Q: What does DD-PBE0 on HSE06 geometries give for Ca on Zr's site next to Si on Zr's site in monoclinic ZrO2 [P21/c] (charge -1, spin 1/2, about C1 symmetry, nucleus: Zr with 7 O at 2.07 to 2.28 Å, 2.18 Å from the atom with the most spin) (remark: this charge is never the stable one)?
A: The ⁹¹Zr quadrupole coupling constant C_Q is 13.5 MHz and the integrated spin magnetization in the atom's Voronoi volume is 0.000 electrons.

Q: What does r²SCAN on HSE06 geometries give for Al on Hf's site next to F on O's site in HfZrO4 [Pc] (polar orthorhombic phase, Hf and Zr in alternate (001) planes, charge -1, spin 1/2, on the O site with 2 Hf and 1 Zr at a mean 2.11 Å, about C1 symmetry, nucleus: Zr with 7 O at 2.07 to 2.26 Å, 3.52 Å from the atom with the most spin) (remark: not checked against measurements)?
A: The ⁹¹Zr quadrupole coupling constant C_Q is -29.9 MHz.